At the HSE06 on r²SCAN geometries level, a Ga atom (bonded to 4 O; 2.84 Å from the defect) at an O vacancy (charge 0; the missing O was bonded to 1 In and 2 Zn; nearest metals Zn at 1.9 Å, In at 1.9 Å, Zn at 2.3 Å, Ga at 2.8 Å and Ga at 3.0 Å) in am-InGaZnO₄ (remark: such values missed their lab check; a learned potential made the glass) shows a quadrupole coupling C_Q of ⁷¹Ga of 17.6 MHz.